Compound & Space group & System & Functional & Remark & Result \\
\hline
SrAg2Zn2 & I4/mmm & - & WC & - & density of states N(E) averaged over approximately E$_{F}$ ± 0.2 eV 0.441 states/eV per atom \\
Ta2PtPd & Cmmm & +1% biaxial strain in the (001) plane & DFT-PBEsol & - & density of states N(E) averaged over approximately E$_{F}$ ± 0.2 eV 0.633 states/eV per atom; average electron speed at the Fermi level 5.479 10⁵ m/s; average in-plane stress (tensile positive) 5.061 GPa \\
Mg$_{2}$La$_{2}$Pd & I4/mmm & - & DFT (LDA) & doubtful & density of states N(E) averaged over approximately E$_{F}$ ± 0.2 eV 0.869 states/eV per atom \\
PtZn$_{2}$ & I4/mmm & with the lattice vectors of PtAu$_{2}$ & DFT-r2SCAN & - & density of states N(E) averaged over approximately E$_{F}$ ± 0.2 eV 0.332 states/eV per atom; direction-averaged ω$_{p}$ 7.340 eV; intraband plasma frequency ω$_{p}$ (E ∥ ab) 6.449 eV; c-axis unscreened plasma energy 8.857 eV; bulk resistivity × MFP, directional mean 10.16 10⁻¹⁶ Ω m²; bulk resistivity × MFP, basal plane 12.37 10⁻¹⁶ Ω m² \\